DFT results

Cd4SeS2Te (space group Cm) by PET-OMat-S (machine-learned potential) -> cell volume per atom 29.5 Å^3/atom